When the polar Pca2₁ phase of ZrO2 with 3.12 cat.% Zn and compensating vacancies on 1.56% of O sites ((111) film, 0% biaxial strain, Zr31ZnO63 SQS cell, homogeneous polarization switching with polar and spacer layers interchanged) is calculated with HSE06 on r2SCAN+rVV10 geometries, the computed bandgap (at the transition state) is 5.31 eV.
When one N2 molecule on free-standing monolayer 1H-MoS2 with two S vacancies, one in each face at the closest possible separation is calculated with r2SCAN+rVV10 (remark: r2SCAN+rVV10 missed its lab check on the few such cases measured; the gas bonds to the opening on its way, and may stay there; the molecule can also react with the sheet), the energy of the penetration transition state with respect to the free gas is 0.74 eV and the through-plane migration barrier (physisorbed state → TS) is 0.89 eV.
When an O atom (neighbours Ga at 1.93 Å (which has 4 O), Zn at 1.95 Å (4 O), Zn at 2.07 Å (4 O), In at 2.38 Å (6 O)) in amorphous InGaZnO_x (In/Ga/Zn molar ratio 2/1/3) (defect-free, quenched sample 6, rearranged to a lower-energy structure, broadened by 1 eV, energy axis aligned to the experimental ZnO peak) is calculated with LAK with a full core hole on r2SCAN geometries (remark: such values missed their lab check; a learned potential made the glass), the O K-edge absorption onset at a cross section of 0.25 Mb is 532.36 eV, the O K-edge XAS centroid (528–548 eV) is 538.12 eV, the location of the 1st of 4 maxima in the O K-edge absorption cross-section is 534.4 eV, the position of the 2nd of 4 oxygen K-edge absorption peaks is 537.6 eV, the E_peak (O K-edge absorption, peak 3 of 4) is 543.9 eV and the O K-edge NEXAFS peak position (4th of 4) is 547.1 eV.
We ran ωB97M-V//ωB97X-D3(BJ) on the protonolysis reaction TiF4(g) + PH3(g) → Ti(PH2)F3(g) + HF(g) and found that its Eckart tunnelling correction κ for the highest-energy TS at 100 °C is 1.5, its Eckart tunnelling correction κ for the highest-energy TS at 200 °C is 1.3, its Eckart tunnelling correction κ for the highest-energy TS at 300 °C is 1.2 and its Eckart tunnelling correction κ for the highest-energy TS at 400 °C is 1.1.
We ran DFT-r2SCAN on an O atom (bonded to 1 In and 2 Ga; 3.20 Å from the defect) at an O vacancy (charge 0; the missing O was bonded to 2 In and 2 Zn; nearest metals Zn at 1.4 Å, In at 1.8 Å, Zn at 2.3 Å, In at 3.1 Å and Zn at 3.2 Å) in amorphous In-Ga-Zn oxide (In:Ga:Zn = 1:3:2) (remark: not checked against measurements; a learned potential made the glass; with the core hole its sign may differ) and found that its initial-state O 1s binding energy relative to the average for oxygen in the defect-free film is -0.02 eV and its initial-state contribution to the O 1s binding energy shift, referenced to the same atom with no defect present is -0.11 eV.
We ran r2SCAN with semicore states on a Zn atom (bonded to 4 O at 1.92 to 2.04 Å) (the lower in coupling of 2 such) in indium zinc oxide (amorphous, 1 In per 3 Zn) (defect-free, melt-quenched sample 7) (remark: such values missed their lab check; a learned potential made the glass) and found that its ⁶⁷Zn NQCC (C_Q) is -19.6 MHz.
When interstitial Ag in monoclinic HfO2 (space group P21/c) (charge 0, spin 1/2, about C1 symmetry, nucleus: Hf with 7 O at 2.06 to 2.27 Å and 1 Ag at 2.75 Å, 2.75 Å from the atom with the most spin) is calculated with DFT-HSE06 (remark: hardly checked against measurements for such a metal; this charge is never the stable one; the orbital term is left out, and may be large; the isotropic part lacks core polarization), the hafnium-177 hyperfine interaction tensor eigenvalue closest to zero is -0.04 MHz, the principal component of A(¹⁷⁷Hf) with the second-largest magnitude is 2.21 MHz and the ¹⁷⁷Hf principal hyperfine coupling constant (largest in magnitude) is 14.8 MHz.
When the reaction HF(g) → F(surface) + 1/2 H2(g) on F-saturated Si(111) (one F bonded to each top Si atom) after 5.2 F per nm² has been adsorbed (1.15 nm² surface cell) is calculated with r2SCAN+rVV10 (remark: this method missed its lab check on metals; a rebuilt layer, which a real surface needn't reach), the mean differential reaction energy over the range from zero to this coverage is -1.11 eV.
We ran DD-r2SCAN on a Pd(C) center in carbon (space group Fd-3m) (μ_tot(q = -1) = 3 μB, μ_tot(q = -2) = 2 μB) and found that its transition level ε(-/2-) measured from the VBM is 5.33 eV and its transition level ε(-/2-) measured down from the CBM is 0.26 eV.
When planar-constrained hexagonal h-Zn0.67Mg0.33O doped with Ga on 4.17% of cation sites and charge-balanced by 2.08% cation vacancies (zero pressure, one Zn29Mg16Ga2O48 SQS) is calculated with HSE06 on r2SCAN+rVV10 geometries (remark: this method missed its lab check), the computed bandgap (counting any defect levels) is 3.09 eV.
When the Al(Y)–Al(Y) center in C-type yttrium(III) oxide (most stable geometry for each charge state) is calculated with DFT-HSE06 (remark: the supercell may bias an open shell's anisotropy; unreliable, as a carrier is only weakly bound; not checked against measurements), the formation energy change ΔE_form at the VBM for defect charge -1 and a +1.5% hydrostatic change in cell volume is 253 meV, the formation energy relative to the unstrained crystal at +2% biaxial strain in the (001) plane, most stable orientation, defect charge -1, Fermi energy at the valence band edge is 221 meV and the strain-induced shift in formation energy for the lowest-energy defect orientation, uniaxial stress along [110], +1% strain, q = -1, EF = E_VBM is 0 meV.
We ran B3LYP-D4/C-PCM on the second intermediate in the aqueous cleavage of the Si-O bond of Si(OSiH3)(OH)2-OH (a cluster model of SiO2) by two HF (3 further explicit waters, etchant at 1 mol/L, its parts already together, associative path; at this point: adduct) and found that its d(Si–O) for the bond to the leaving group is 1.677 Å, its length of the new Si-F bond is 1.710 Å and its ∠(new bond, bond to LG) is 92 degrees.
When the reaction TiBr4* → TiBr3* + Br* on Al-terminated Al3Ti(110) precovered with 17.1 H per nm² (1.4 nm² cell) is calculated with harmonic transition-state theory on r2SCAN+rVV10//rev-vdW-DF2 (remark: the same calculation in rev-vdW-DF2 missed its lab check on clean surfaces' barriers; the layer rearranges into a higher form than its reference, and a lower one may exist; the search may have missed a lower arrangement of the layer; may be too fast, as any rise to the separated fragments isn't counted), the log10 k_fwd (s⁻¹) at 200 °C is 4.2, the log10 k_fwd (s⁻¹) at 300 °C is 5.6 and the log10 k_fwd (s⁻¹) at 400 °C is 6.7.
When the gas-phase dissociation Cu(NMe2)2⁺ → Cu(NMe2) + NMe2⁺ (rearranged) is calculated with ωB97M-V//ωB97X-D3(BJ) (remark: not checked against measurements; the double hybrid and the other functionals disagree; a ground state's spin is unsure; spin-contaminated), the reaction energy for dissociation at 0 K is 1.81 eV.
When H2 on acac-precovered Ir(211) (2.2 acac/nm²) (1.82 nm² cell, acac: acetylacetonate) is calculated with rev-vdW-DF2 (remark: it may split as it lands), the intramolecular H–H bond length of the adsorbed species is 0.75 Å.
When H2 on EtCp-precovered Rh(211) (2.2 EtCp/nm²) (surface cell area 1.78 nm²) is calculated with rev-vdW-DF2 (remark: it may split as it lands; the search may have missed a lower arrangement of the layer), the intramolecular H–H bond length of the adsorbed species is 0.76 Å.